compound & symmetry & method & remark & onset of direct absorption at 1 per μm [eV] & calculated onset above band gap [eV] & onset of direct absorption at 10 per μm [eV] & direct absorption at 589 nm [per μm] & efficiency of an ideal solar cell 0.5 μm thick by direct absorption [%] \\
\hline
MnGa2S4 & I-4 & r2SCAN shifted to the HSE06 gap & - & 3.57 & 0.05 & 4.00 & 0.00 & 1.0 \\
CoF6Y & #5 & r2SCAN+U shifted to the HSE06 gap & - & 4.23 & 0.08 & 5.09 & 0.00 & 0.0 \\
CaEuH2I2O2 & #8 & r2SCAN shifted to the HSE06 gap & - & 3.22 & 0.42 & 3.65 & 0.00 & 2.5 \\
Rb3CuS2 & R-3c & r2SCAN+rVV10 shifted to the HSE06 gap & - & 3.90 & 0.78 & 4.31 & 0.00 & 0.5 \\
Fe2V4O13 & P21/c & r2SCAN+U shifted to the HSE06 gap & - & 3.70 & 0.11 & 3.99 & 0.00 & 0.6 \\
Cu2O4TbY & #164 & r2SCAN shifted to the HSE06 gap & 4f levels left out & 4.03 & 0.11 & 4.08 & 0.00 & 0.0 \\
H2IRb3 & #164 & r2SCAN+rVV10 shifted to the HSE06 gap & - & 4.27 & 0.03 & 4.46 & 0.00 & 0.0 \\
I4InK3 & #65 & r2SCAN+rVV10 shifted to the HSE06 gap & - & 3.66 & 0.03 & 4.07 & 0.00 & 0.7 \\
Br8Ca2CdSr & #10 & r2SCAN+rVV10 shifted to the HSE06 gap & - & 4.53 & 0.07 & 5.09 & 0.00 & 0.0 \\
C13H10N2O & P21 & r2SCAN+rVV10 shifted to the HSE06 gap & - & 3.69 & 0.26 & 3.71 & 0.00 & 0.5 \\
CuRe2O8·4H2O & P-1 & r2SCAN+rVV10 shifted to the HSE06 gap & - & 6.19 & 1.43 & 6.26 & 0.00 & 0.0 \\
α-Li7N4V & - & r2SCAN shifted to the HSE06 gap & - & 4.13 & 0.66 & 4.29 & 0.00 & 0.0 \\
O8RbS2Sb & #155 & r2SCAN shifted to the HSE06 gap & - & 5.23 & 0.01 & 5.23 & 0.00 & 0.0 \\
Cs3F7U & #8 & r2SCAN+U shifted to the HSE06 gap & - & 6.40 & 2.71 & 7.33 & 0.00 & 0.0 \\
AsCrLi4O6 & #5 & r2SCAN+U shifted to the HSE06 gap & - & 5.17 & 0.30 & 5.55 & 0.00 & 0.0 \\
Cl8Np2O & #71 & r2SCAN+rVV10 shifted to the HSE06 gap & - & 3.13 & 0.33 & 3.96 & 0.00 & 3.5 \\